Computed values

According to r2SCAN meta-GGA, Ca2Be2ZrN4 (P-1) has a volume of 12 Å³ per atom.

According to r2SCAN meta-GGA, BaMnPb (#129) has a volume of 32 Å³ per atom.